First-principles data

Compound  Symmetry  Case  Functional  Remark  Result
Pt-Ni-Al compound PtNiAl2  No. 139  -  GGA-PBEsol  -  density of electronic states g(E) within roughly 0.4 eV on either side of the Fermi level 0.412 states/eV per atom
Ti-Ga compound Ti5Ga4  No. 193  Ge_{Ga} (9-fold site), 1 in 16  r²SCAN  -  density of electronic states g(E) within roughly 0.4 eV on either side of the Fermi level 0.946 states/eV per atom
Sc-Sn compound ScSn3  No. 194  Sc_{Sn}^{0}, 24-atom cell  GGA-PBEsol  -  density of electronic states g(E) within roughly 0.4 eV on either side of the Fermi level 0.599 states/eV per atom
BePbP2 (beryllium lead phosphide)  No. 160  -  r²SCAN  -  density of electronic states g(E) within roughly 0.4 eV on either side of the Fermi level 0.065 states/eV per atom
Pd-Au compound PdAu  No. 166  under +0.8% of biaxial strain in the (0001) plane ({111} on the underlying cubic axes)  r²SCAN  doubtful  density of electronic states g(E) within roughly 0.4 eV on either side of the Fermi level 0.591 states/eV per atom
ordered Sn0.125Ge0.75Si0.125  No. 156  Ga_{Sn}, 1 in 4  GGA-PBEsol  doubtful  density of electronic states g(E) within roughly 0.4 eV on either side of the Fermi level 0.088 states/eV per atom
YRh2  Fd-3m  La substituting for Y, 12.5% La  GGA-PBE  -  density of electronic states g(E) within roughly 0.4 eV on either side of the Fermi level 0.695 states/eV per atom
MoVS4 (molybdenum vanadium sulfide)  No. 164  Br_{S} (site 4 of 4), 4.17% Br  PBE+D3(BJ)  -  density of electronic states g(E) within roughly 0.4 eV on either side of the Fermi level 0.393 states/eV per atom; spin polarization P close to the Fermi level -8.72 %; net magnetic moment of the simulation cell (spin only) 3.744 μB; maximum spin magnetic moment on a single atom 0.625 μB
Ta3WN4  P-6m2  -  WC  -  density of electronic states g(E) within roughly 0.4 eV on either side of the Fermi level 0.257 states/eV per atom
P-Ti3AlC  -  Pb_{Al}, 25% Pb  LDA  -  density of electronic states g(E) within roughly 0.4 eV on either side of the Fermi level 0.813 states/eV per atom
NbSe2 (niobium selenide)  No. 194  V_{Se}^{0}, 24-atom cell  LDA  doubtful  density of electronic states g(E) within roughly 0.4 eV on either side of the Fermi level 0.573 states/eV per atom
In3P2As  No. 164  -  LDA  -  density of electronic states g(E) within roughly 0.4 eV on either side of the Fermi level 0.475 states/eV per atom